the bond-breaking step SiH(CH3)3* → Si(CH3)3* + hydrogen adatom on molybdenum (110) with a preadsorbed (CH3)3CN density of 2.9 nm⁻² (1.75 nm² surface supercell) was studied in RPBE//rev-vdW-DF2 (remark: any barrier to entering the layer is left out; the saddle is mainly another motion than the bond's breaking), where its apparent activation energy relative to the gas-phase reactant equals 2.27 eV.

the reaction Ru(acac)2(CO)2* → Ru(acac)2(CO)* + CO* on Ru(10-15) precovered with 4.1 CH3 per nm² (1.69 nm² cell, acac: acetylacetonate) was studied in optB88-vdW//rev-vdW-DF2 (remark: the same calculation in rev-vdW-DF2 missed its lab check on clean surfaces' barriers; any barrier to entering the layer is left out), where its apparent activation energy relative to the gas-phase reactant equals -2.46 eV.